Calculated properties

## NaLi2YP2 (space group P-3m1)
DFT (LDA) results
formation energy per atom: -0.99 eV/atom

## ScZr3 (space group P4/mmm)
PET-OMat-S (machine-learned potential) results
formation energy per atom: 0.04 eV/atom